With RPBE, we obtain for Ti diffusion along the Σ5 (001) twist grain boundary in fcc Rh (remark: the same calculation in r2SCAN missed its lab check) an Em(Ti_Rh–V_Rh) along [310] of 0.64 eV and an Em(Ti_Rh–V_Rh) along [1̄30] of 0.65 eV.